Computed values

Calculations on an In atom (bonded to 5 O at 2.04 to 2.29 Å) in amorphous In-Ga-Zn oxide (In:Ga:Zn = 3:1:2) (defect-free, quenched sample 2) with LAK on r2SCAN geometries (remark: such values missed their lab check, which had only other elements; a learned potential made the glass) yield a ¹¹⁵In quadrupole coupling C_Q (eQV_zz/h) of 210 MHz.

With harmonic transition-state theory on rev-vdW-DF2, we obtain for CH₃C* → CH₃* + C* on Al-terminated Al₃Ti(110) (remark: this method missed its lab check on barriers) a log₁₀ of the forward rate constant kf (s⁻¹) at 200 °C of -5.2, a log₁₀ of the forward rate constant kf (s⁻¹) at 300 °C of -2.0 and a log₁₀ of the forward rate constant kf (s⁻¹) at 400 °C of 0.2.

With rev-vdW-DF2, we obtain for one W atom replacing one Si atom 4.1 Å under the Si-terminated (10-12) face of NbSi₂ (remark: this method missed its lab check on pure metals) a substitution energy of W for Si relative to bulk W and bulk Si of 2.41 eV.

Calculations on an O atom (of a hydroxyl; neighbours Zn at 1.97 Å (which has 4 O), In at 2.15 Å (5 O), Zn at 2.24 Å (4 O); H at 1.005 Å; 1.0 Å from the defect) at interstitial H (charge +1; as a hydroxyl; nearest metals Zn at 2.4 Å, In at 2.5 Å, Zn at 2.6 Å, In at 2.7 Å and Ga at 3.0 Å) in amorphous oxide with a metal composition of In:Ga:Zn = 4:2:3 with HSE06 on r2SCAN geometries (remark: such values missed their lab check; a learned potential made the glass; the sign means little, as η is near 1) yield a ¹⁷O quadrupolar coupling constant C_Q of -4.68 MHz and a quadrupolar asymmetry of 0.94.